Simulation summary

When SbTeI (antimony telluroiodide) (#62) (carriers: electrons) is calculated with hybrid DFT (HSE06), the electron mass in HSE06, in the lightest direction is 0.24 mₑ, the electron mass in HSE06, in the heaviest direction is 0.95 mₑ, the assured density-of-states mass of the electrons in HSE06 is 0.70 mₑ, the complexity factor of the electrons in HSE06 is 4.3, the assured complexity factor of the electrons in HSE06 is 1.4 and the least vertical distance from the electrons' band to the next, near its edge, in HSE06 is 0.00 eV.
When Sn3PbO8 (#3) (carriers: both) is calculated with hybrid DFT (HSE06), the electron mass in HSE06, in the lightest direction is 0.19 mₑ, the electron mass in HSE06, in the heaviest direction is 0.21 mₑ, the assured density-of-states mass of the electrons in HSE06 is 0.20 mₑ, the complexity factor of the electrons in HSE06 is 1, the assured complexity factor of the electrons in HSE06 is 1 and the least vertical distance from the electrons' band to the next, near its edge, in HSE06, up to 5 eV is 4.38 eV.
When Sb2OS2 (antimony oxysulfide) (#62) (carriers: electrons) is calculated with hybrid DFT (HSE06), the electron mass in HSE06, in the lightest direction is 0.34 mₑ, the electron mass in HSE06, in the heaviest direction is 1.78 mₑ, the assured density-of-states mass of the electrons in HSE06 is 0.68 mₑ, the complexity factor of the electrons in HSE06 is 1.3, the assured complexity factor of the electrons in HSE06 is 1.3 and the least vertical distance from the electrons' band to the next, near its edge, in HSE06 is 0.22 eV.
When PdSeS (#19) (carriers: electrons) is calculated with hybrid DFT (HSE06), the electron mass in HSE06, in the lightest direction is 0.31 mₑ, the electron mass in HSE06, in the heaviest direction is 0.92 mₑ, the assured density-of-states mass of the electrons in HSE06 is 1.09 mₑ, the complexity factor of the electrons in HSE06 is 3.8, the assured complexity factor of the electrons in HSE06 is 3.8 and the least vertical distance from the electrons' band to the next, near its edge, in HSE06 is 0.04 eV.
We ran hybrid DFT (HSE06) on PtGeS (#29) (carriers: electrons) and found that its electron mass in HSE06, in the lightest direction is 0.22 mₑ, its electron mass in HSE06, in the heaviest direction is 0.34 mₑ, its assured density-of-states mass of the electrons in HSE06 is 0.45 mₑ, its complexity factor of the electrons in HSE06 is 2.2, its assured complexity factor of the electrons in HSE06 is 2.2 and its least vertical distance from the electrons' band to the next, near its edge, in HSE06 is 0.23 eV.
We ran hybrid DFT (HSE06) on ottemannite tin sesquisulfide (carriers: electrons) and found that its electron mass in HSE06, in the lightest direction is 0.44 mₑ, its electron mass in HSE06, in the heaviest direction is 1.97 mₑ, its density-of-states mass of the electrons in HSE06 is 2.38 mₑ, its assured density-of-states mass of the electrons in HSE06 is 1.60 mₑ, its complexity factor of the electrons in HSE06 is 7.5 and its assured complexity factor of the electrons in HSE06 is 3.8.
When AlTlSe2 (#140) (carriers: both) is calculated with hybrid DFT (HSE06), the electron mass in HSE06, in the lightest direction is 0.17 mₑ, the electron mass in HSE06, in the heaviest direction is 0.43 mₑ, the density-of-states mass of the electrons in HSE06 is 0.30 mₑ, the assured density-of-states mass of the electrons in HSE06 is 0.30 mₑ, the complexity factor of the electrons in HSE06 is 1.1 and the assured complexity factor of the electrons in HSE06 is 1.1.
We ran hybrid DFT (HSE06) on ScSbS3 (Pnma) (carriers: electrons) and found that its electron mass in HSE06, in the lightest direction is 0.21 mₑ, its electron mass in HSE06, in the heaviest direction is 2.68 mₑ, its assured density-of-states mass of the electrons in HSE06 is 0.78 mₑ, its complexity factor of the electrons in HSE06 is 2.1, its assured complexity factor of the electrons in HSE06 is 2.1 and its least vertical distance from the electrons' band to the next, near its edge, in HSE06 is 0.10 eV.
We ran hybrid DFT (HSE06) on rock salt lead sulfide (carriers: both) and found that its electron mass in HSE06, in the lightest direction is 0.11 mₑ, its electron mass in HSE06, in the heaviest direction is 0.11 mₑ, its density-of-states mass of the electrons in HSE06 is 0.24 mₑ, its assured density-of-states mass of the electrons in HSE06 is 0.24 mₑ, its complexity factor of the electrons in HSE06 is 3.3 and its assured complexity factor of the electrons in HSE06 is 3.3.
When SnSe2 (tin diselenide) (#166) (carriers: electrons) is calculated with hybrid DFT (HSE06), the electron mass in HSE06, in the lightest direction is 0.30 mₑ, the electron mass in HSE06, in the heaviest direction is 0.46 mₑ, the assured density-of-states mass of the electrons in HSE06 is 0.76 mₑ, the complexity factor of the electrons in HSE06 is 3.4, the assured complexity factor of the electrons in HSE06 is 3.4 and the least vertical distance from the electrons' band to the next, near its edge, in HSE06, up to 5 eV is 3.48 eV.
When ZrSe2S (P21/m) (carriers: both) is calculated with hybrid DFT (HSE06), the electron mass in HSE06, in the lightest direction is 0.10 mₑ, the electron mass in HSE06, in the heaviest direction is 3.65 mₑ, the density-of-states mass of the electrons in HSE06 is 0.93 mₑ, the assured density-of-states mass of the electrons in HSE06 is 0.93 mₑ, the complexity factor of the electrons in HSE06 is 5.6 and the assured complexity factor of the electrons in HSE06 is 5.6.
When As2Se3 (arsenic triselenide) (#62) (carriers: electrons) is calculated with hybrid DFT (HSE06), the electron mass in HSE06, in the lightest direction is 0.12 mₑ, the electron mass in HSE06, in the heaviest direction is 5.39 mₑ, the assured density-of-states mass of the electrons in HSE06 is 1.41 mₑ, the complexity factor of the electrons in HSE06 is 10.2, the assured complexity factor of the electrons in HSE06 is 10.2 and the least vertical distance from the electrons' band to the next, near its edge, in HSE06 is 0.00 eV.
We ran hybrid DFT (HSE06) on In2GeSe (#122) (carriers: electrons) and found that its electron mass in HSE06, in the lightest direction is 0.03 mₑ, its electron mass in HSE06, in the heaviest direction is 0.03 mₑ, its assured density-of-states mass of the electrons in HSE06 is 0.03 mₑ, its complexity factor of the electrons in HSE06 is 0.8, its assured complexity factor of the electrons in HSE06 is 0.8 and its least vertical distance from the electrons' band to the next, near its edge, in HSE06 is 1.66 eV.
When Sr4Sb2Se (#9) (carriers: both) is calculated with hybrid DFT (HSE06), the electron mass in HSE06, in the lightest direction is 0.27 mₑ, the electron mass in HSE06, in the heaviest direction is 0.73 mₑ, the assured density-of-states mass of the electrons in HSE06 is 0.31 mₑ, the complexity factor of the electrons in HSE06 is 0.9, the assured complexity factor of the electrons in HSE06 is 0.9 and the least vertical distance from the electrons' band to the next, near its edge, in HSE06 is 0.13 eV.
We ran hybrid DFT (HSE06) on GeSbTe3 (#148) (carriers: both) and found that its electron mass in HSE06, in the lightest direction is 0.09 mₑ, its electron mass in HSE06, in the heaviest direction is 0.52 mₑ, its assured density-of-states mass of the electrons in HSE06 is 0.15 mₑ, its complexity factor of the electrons in HSE06 is 1.3, its assured complexity factor of the electrons in HSE06 is 1.3 and its least vertical distance from the electrons' band to the next, near its edge, in HSE06 is 0.92 eV.
When ScSbSe3 (#87) (carriers: electrons) is calculated with hybrid DFT (HSE06), the electron mass in HSE06, in the lightest direction is 0.20 mₑ, the electron mass in HSE06, in the heaviest direction is 5.10 mₑ, the assured density-of-states mass of the electrons in HSE06 is 1.63 mₑ, the complexity factor of the electrons in HSE06 is 5.2, the assured complexity factor of the electrons in HSE06 is 5.2 and the least vertical distance from the electrons' band to the next, near its edge, in HSE06 is 0.02 eV.